First-principles data

a free-standing (-111) film of 6 cation layers cut from monoclinic (P21/c) HfO2, bare, doped with 2 Nd for Hf and 1 O vacancy per 44 Å² cell, dopants in the outermost cation layer / PBEsol on r²SCAN+rVV10 geometries (remark: the same calculation in r2SCAN+rVV10 missed its lab check) / segregation energy from the film's middle (negative if favorable) -1.381 eV per Nd